Computed values

nitrogen dangling bond with three Ga neighbours plus an added F atom, near the interface of SiO2 grown on the polar faces of GaN, 1.1 Å deep in GaN, interface 2, N-face (000-1) GaN/SiO2
functional: HSE
remark: one site in one model; this method missed its lab check
isotropic part of the 17O hyperfine tensor at the atom with the largest spin, charge state +1: -45.9 MHz